First-principles data

Q: What does GGA-PBE give for GaAl2N3 (space group Cm)?
A: The harmonic average of the effective mass of holes over crystal directions is 0.652 m_0.